Simulation summary

PdLaSb<sub>2</sub>(100) surface in P4/nmm, No. 129, PdLaSb2-terminated, with PdLaSb2 beneath by r²SCAN+rVV10 → isotropic part of the surface stress tensor (positive for tension) 0.6 N/m
BeCd<sub>2</sub>O<sub>3</sub> in Cmc2<sub>1</sub>, No. 36, O vacancy (VO), site 4a at 0 0.41 0.16 by r²SCAN with HSE06 band edges (remark: further charges may be stable) → zero-phonon line for hole capture in charge state +1 1.79 eV, structural relaxation energy after a defect of charge +1 captures a hole 0.49 eV, average phonon energy for hole capture in charge state +1 44 meV, lower limit of the Huang-Rhys parameter for hole capture at q = +1 11.2, classical NMP hole-capture barrier (initial charge state +1) 0.85 eV, luminescence peak if a centre of charge +1 captures a hole radiatively 1.29 eV
Gd2Ti1.5Ru0.5O7 in Fd-3m, random alloy by r²SCAN → mean absolute spin magnetic moment within Gd atomic spheres 6.82 μ_B, mean absolute spin magnetic moment within Ru atomic spheres 1.20 μ_B
orthorhombic TiLa<sub>2</sub>O<sub>5</sub>, neutral La vacancy (VLa), site 4c at 0.14 0.25 0.56, La-rich by r²SCAN → energy of formation with atoms fixed at their unrelaxed positions 15.36 eV, total magnetic moment change ΔM 1 μ_B